Compound	Space group	Method	Result
(10-14)-oriented beta-MoB2 surface	-	the study of adsorption in HSE06 (starting from r²SCAN's structures)	adsorption energy of O by HSE06 -0.80 eV
(110)-oriented CaIn2SnN4 surface	Pmn21, orthorhombic	the study of adsorption in HSE06 (starting from r²SCAN+rVV10's structures)	adsorption energy of O by HSE06 1.84 eV; adsorption energy of S by HSE06 -0.55 eV; adsorption energy of O less that of S by HSE06 2.39 eV